DFT results

Task: estimate the transition-state theory with Eckart tunneling on PW6B95-D3(BJ)//ωB97X-D3(BJ) result for the gas-phase conversion of WHF5 to WH2F4 via protonolysis by H2 with release of HF (remark: the same calculation in ωB97M-V missed its lab check on rates).
Answer: log10 of the rate constant in cm³ molecule⁻¹ s⁻¹ (100 °C, high-pressure limit) -27.9, log10 of the rate constant in cm³ molecule⁻¹ s⁻¹ (200 °C, high-pressure limit) -24.6, log10 of the rate constant in cm³ molecule⁻¹ s⁻¹ (300 °C, high-pressure limit) -22.5 and log10 of the rate constant in cm³ molecule⁻¹ s⁻¹ (400 °C, high-pressure limit) -21.0

Q: What does ωB97X-D3(BJ) give for gaseous SiF3CH2CHCH2?
A: The dipole moment is 2.26 D.

Q: What does LAK on r²SCAN geometries give for an O atom (bonded to 2 In and 1 Ga; 3.78 Å from the defect) at an O vacancy holding two H (charge +2; as one H on metal and a hydroxyl; the missing O was bonded to 2 In and 2 Ga; nearest metals Ga at 1.7 Å, In at 2.3 Å, In at 2.4 Å, Ga at 2.6 Å and In at 3.5 Å) in In-Ga-Zn oxide (amorphous, 3:2:1 metal atomic ratio) (remark: such values missed their lab check; a learned potential made the glass)?
A: The quadrupole coupling C_Q of ¹⁷O is 5.18 MHz.

Q: What does HSE06 give for a zirconium-on-aluminum substitution in normal spinel MgAl2O4 (remark: this method missed its lab check on levels)?
A: The emission width at 300 K (hole capture at charge 0) is 0.77 eV.

Q: What does HSE06 on r²SCAN+rVV10 geometries give for antipolar orthorhombic (Pbca) ZrO2 with S on 1.56% of the anion sites (stress-free, Zr32O63S cell) (remark: not checked against measurements)?
A: The computed band gap (counting any defect levels) is 4.40 eV.

Task: estimate the HSE06 result for an O atom (bonded to 3 Si at 1.70 to 1.81 Å; 3.6 Å from the defect's centre; 3.6 Å into the amorphous SiO2 from the interface) at an O vacancy (charge +2; 2.9 Å into the amorphous SiO2 from the interface) in a stack of non-crystalline Al2O3 layer over a non-crystalline SiO2 underlayer (remark: one small model of the interface).
Answer: intrinsic-atomic-orbital (IAO) charge of O (ground state) -0.85 e

Q: What does r2SCAN give for Mg on Al's site next to N on O's site in theta-Al2O3 (space group C2/m) (in its lowest form at each charge) (remark: not checked against measurements)?
A: The relaxation volume (charge 0) is 8.2 Å³, the slope of the formation energy with tensile biaxial strain in the (001) plane (charge 0) is -337 meV/% and the slope of the formation energy with tensile strain under uniaxial stress along [100] (charge 0) is -154 meV/%.

Task: estimate the LAK on r²SCAN geometries result for an O atom (bonded to 4 In; 2.82 Å from the defect) at an O vacancy holding one H (charge -1; as H on metal; the missing O was bonded to 3 In; nearest metals In at 1.8 Å, In at 2.1 Å, In at 2.4 Å, In at 3.4 Å and In at 3.6 Å) in amorphous oxide of In and Zn in the atomic ratio 5:1 (remark: such values missed their lab check; a learned potential made the glass; it may ionize in a larger cell; metals trap two of the electrons, and in HSE06 such forms are almost never as stable as charge +1).
Answer: quadrupole coupling C_Q of ¹⁷O 1.97 MHz

Q: What does DD-PBE0 on HSE06 geometries give for Sc on Hf's site in HfSiO4 (space group I41/amd) (charge 0, spin 1/2, about C1 symmetry, nucleus: O with 1 Si at 1.61 Å and 2 Hf at 2.12 to 2.26 Å, 2.63 Å from the atom with the most spin) (remark: a lower, rearranged state exists)?
A: The isotropic ¹⁷O hyperfine coupling a is -2.14 MHz, the axial ¹⁷O hyperfine coupling b (A∥ = a + 2b) is -6.81 MHz, the quadrupole coupling eQVzz/h of ¹⁷O is -2.50 MHz and the net spin on the atom (in its Voronoi cell) is 0.036 electrons.

Q: What does LAK on r²SCAN geometries give for a Ga atom (bonded to 4 O; 3.86 Å from the defect) at interstitial H (charge -1; as H on metal; nearest metals Zn at 1.7 Å, Zn at 1.7 Å, Ga at 2.6 Å, Ga at 3.0 Å and Zn at 3.6 Å) in In-Ga-Zn oxide (amorphous, 1:3:2 metal atomic ratio) (remark: such values missed their lab check; a learned potential made the glass; usually not the lowest form at this charge)?
A: The quadrupole coupling C_Q of ⁷¹Ga is -20.6 MHz.

Task: estimate the PBEsol on rescaled r²SCAN geometries result for a free-standing (10-10) nanofilm (thickness 1.94 nm) of Al3Ir (space group P63/mmc) (16 atomic layers, Al-terminated on both sides, T = 300 K, transport along [0001]) (remark: not checked against measurements; partly reconstructed from the ideal cut).
Answer: ballistic conductance per width (Fermi level shifted by -0.2 eV) 5.53 G₀/nm, ballistic conductance per width (Fermi level shifted by -0.1 eV) 5.30 G₀/nm, ballistic conductance per width (Fermi level shifted by +0.1 eV) 4.82 G₀/nm and ballistic conductance per width (Fermi level shifted by +0.2 eV) 5.04 G₀/nm

Task: estimate the rev-vdW-DF2 result for the reaction Ni(CH2CHCH2)(Cp)* → Ni(CH2CHCH)(Cp)* + H* on Ni-terminated δ-Ni2Si(100) (axes b < a < c) precovered with 2.9 N(CH3)2 per nm² (simulation cell of 1.05 nm² in the surface plane) (remark: this method missed its lab check on clean surfaces' barriers; the surface itself rearranges; the layer rearranges into a higher form than its reference, and a lower one may exist).
Answer: energy of the transition state relative to the gas-phase reactant -0.64 eV

Task: estimate the r2SCAN result for an Zn atom inserted into amorphous Zr2Al2O7 (total cell charge 0, mean over cells of the lowest-energy site) (remark: not checked against measurements; a learned potential made the glass; charge or spin leaves the guest in some cells).
Answer: solution energy (against bulk Zn) 2.04 eV and solution energy (against a free Zn atom) 0.56 eV

Task: estimate the r²SCAN+rVV10 result for tetragonal P42/nmc ZrO2 with Nd substituting 6.25% of the cation sites and charge-compensating vacancies on 1.56% of the O sites (+2% biaxial strain relative to the polar phase's (111) plane, lowest-energy orientation for this phase, one Zr30Nd2O63 SQS cell) (remark: the tetragonal cell is distorted, and is tetragonal only on average).
Answer: volume per cation site 34.82 Å³ and mean in-plane stress (positive if tensile) 2.9 GPa

Task: estimate the PBEsol on rescaled r²SCAN geometries result for a free-standing (110) nanofilm (thickness 1.16 nm) of Ta2Si (space group I4/mcm) (11 atomic planes, both surfaces ending in Ta 0.75 Å above the adjacent Si plane as cut).
Answer: density of states at the Fermi level 0.800 states/(eV atom)

Task: estimate the RPBE//rev-vdW-DF2 result for HCO on Cl/Ru(0001) at an Cl precoverage of 5.9 atoms/nm² (simulation cell of 1.02 nm² in the surface plane) (remark: the same calculation in rev-vdW-DF2 missed its lab check on clean surfaces).
Answer: formation energy (against CH4(g), H2O(g) and H2(g)) 2.15 eV

Q: What does BEEF-vdW on rescaled rev-vdW-DF2 geometries give for Rh at one Si site 2.7 Å deep in the Si-terminated hexagonal MoSi2(10-11) slab (remark: the same calculation in rev-vdW-DF2 missed its lab check on pure metals)?
A: The substitution energy (Rh taken from solid Rh, Si returned to solid Si) is 0.94 eV and the segregation energy (from the like site 4.5 Å deep, negative if this site is favored) is -0.53 eV.

Task: estimate the HSE06 result for a magnesium interstitial in ordered AlSb0.125As0.875 (space group F-43m) (ordered compound, μi set to the pure elements) (remark: a lower state may be missing; not checked against measurements).
Answer: formation energy with Fermi level in mid gap 1.10 eV, most stable charge with Fermi level in mid gap 2 e and formation energy with Fermi level at valence band top (charge +2) -0.57 eV

Q: What does rev-vdW-DF2 give for the reaction Co(tmeda)Cl2* → Co(tmeda)Cl* + Cl* on Co/Si-terminated CoSi2(110) (tmeda: tetramethylethylenediamine)?
A: The Co-Cl distance in the transition state (breaking bond) is 2.50 Å, the magnitude of the transition state's imaginary frequency (rigid slab) is 126 cm-1, the net Bader charge on the adsorbate in the transition state is -0.59 e and the zero-point correction to the forward barrier is -0.03 eV.

Q: What does r²SCAN+rVV10 give for XeF2 adsorbed on the clean m-HfO2(001) surface (molecular adsorbate, areal density 0.95 nm⁻²) (remark: not checked against measurements; the surface is metastable, as it has a lower form; at best metastable, as a reacted form is lower in r2SCAN+rVV10)?
A: The adsorption energy (negative if bound) is -0.94 eV.

Task: estimate the harmonic transition-state theory on rev-vdW-DF2 result for the reaction Al(N(CH3)2)3Cl* → Al(N(CH3)2)3* + Cl* on Al/Cu-terminated θ-CuAl2(101) (remark: this method missed its lab check on barriers; the surface itself rearranges).
Answer: log10 of the forward rate constant in s⁻¹ (200 °C) 5.4, log10 of the forward rate constant in s⁻¹ (300 °C) 6.9 and log10 of the forward rate constant in s⁻¹ (400 °C) 8.0

Q: What does HSE06 give for a defect pair of a magnesium-on-gallium substitution and a magnesium-on-gallium substitution in β-Ga2O3 (charge 0, spin 1, on the Ga site with 4 O at a mean 1.84 Å and the Ga site with 6 O at a mean 2.00 Å, about C1 symmetry, nucleus: O with 1 Ga at 1.88 Å and 2 Mg at 1.97 to 2.08 Å, with the most spin)?
A: The isotropic ¹⁷O hyperfine coupling a is -28.2 MHz, the axial ¹⁷O hyperfine coupling b (A∥ = a + 2b) is -60.6 MHz, the quadrupole coupling eQVzz/h of ¹⁷O is -12.5 MHz, the field-gradient asymmetry η is 0.38, the net spin on the atom (in its Voronoi cell) is 0.793 electrons and the net s spin on the atom (in its PAW sphere) is 0.013 electrons.

Q: What does r²SCAN+rVV10 give for the ligand transfer F* + HCl → Cl* + HF, which hands Cl to the added Zn atom (originally bonded to 5 F) on ZnF2(110) with one added ZnF2 unit (lateral cell area of 1.65 nm²)?
A: The Cl-Zn distance at the transition state (a bond that the reaction forms) is 2.33 Å, the H-F distance at the transition state (a bond that the reaction forms) is 1.38 Å, the H-Cl distance at the transition state (a bond that the reaction breaks) is 1.41 Å, the F-Zn distance at the transition state (a bond that the reaction breaks, shorter of two) is 1.97 Å, the F-Zn distance at the transition state (a bond that the reaction breaks, longer of two) is 2.16 Å and the lower bound on the transition state's imaginary frequency is 183 cm-1.

Task: estimate the r2SCAN result for a pair of substitutional titanium (replacing cobalt) and interstitial oxygen atoms in Co (space group Fm-3m) (separated by 1.83 Å, 3 host atoms adjacent to both, 3 Co around O, 108-site supercell) (remark: not checked against measurements; r2SCAN overstates cobalt's moment).
Answer: binding energy (positive if they attract) -0.117 eV